First-principles data

Within rVV10, C2H4N2NiSe4 (space group P21/c) is found to have an average distance from the Se site to its first coordination shell of 1.896 Å.

Within r2SCAN, Sc4AsSe4 (space group C2/m) is found to have an average distance from the Se site to its first coordination shell of 2.721 Å.

Within r2SCAN, BaAl4Se7 (space group C2/c) is found to have an average distance from the Se site to its first coordination shell of 2.392 Å.

GdNbSe4 (space group C2/c) was studied in PBEsol, where its average distance from the Se site to its first coordination shell equals 2.537 Å.

Within HSE06+D3, C3H5ClN2Se (space group P21/c) is found to have an average distance from the Se site to its first coordination shell of 1.478 Å.

Within HSE06, Sr2Ge3Se8 (space group C2/m) is found to have an average distance from the Se site to its first coordination shell of 2.559 Å.

TlCuTiSe3 (space group P21/m) was studied in HSE06, where its average distance from the Se site to its first coordination shell equals 2.531 Å.

Bi2In2Sb2Se9 (space group C2/m) was studied in r²SCAN+D3(BJ), where its average distance from the Se site to its first coordination shell equals 2.882 Å.

Within HSE06, Ag2HgSiSeTe3 (space group Cm) is found to have an average distance from the Se site to its first coordination shell of 2.254 Å.

ThSnSe3 (space group P21/m) was studied in r2SCAN, where its average distance from the Se site to its first coordination shell equals 3.170 Å.

Within PBEsol, Nb2Se5 (space group C2/m) is found to have an average distance from the Se site to its first coordination shell of 2.503 Å.

Within HSE06+D3, C4H10N4Se2 (space group P21/c) is found to have an average distance from the Se site to its first coordination shell of 1.874 Å.

K2Se5 (space group C2/m) was studied in r2SCAN, where its average distance from the Se site to its first coordination shell equals 2.773 Å.

Sr3WSe6 (space group C2/m) was studied in r2SCAN, where its average distance from the Se site to its first coordination shell equals 2.521 Å.

ordered Zr0.8Ti0.2Se (space group C2/m) was studied in r2SCAN, where its average distance from the Se site to its first coordination shell equals 2.720 Å.

Within rVV10, C12H32N2Se9 (space group C2) is found to have an average distance from the Se site to its first coordination shell of 1.655 Å.